Computed values

The initial uptake of RuO4 after the inhibitor trimethylamine (100 Pa; a full layer wherever it stays) on uncovered Ru(0001) compared with a SiOCH surrogate, methylated amorphous SiO2 carrying 2.8 Si-bound CH3 and 1.4 OH per nm² (under 10 Pa of precursor) was studied in transition-state theory on r2SCAN+rVV10 (no better than guessing on published processes) (remark: this method missed its lab check on sticking probabilities; first steps on ideal surfaces, not a film's selectivity; one patch of a glass that a learned potential made; the slab may have a lower form; this approach missed its lab check on selectivity; uptake on Ru(0001) may be too high; uptake on SiOCH may be too low), where its log10 of the Ru(0001)/SiOCH uptake rate ratio at 150 °C equals 13.2, its log10 of the Ru(0001)/SiOCH uptake rate ratio at 250 °C equals 11.5 and its log10 of the Ru(0001)/SiOCH uptake rate ratio at 350 °C equals 10.2.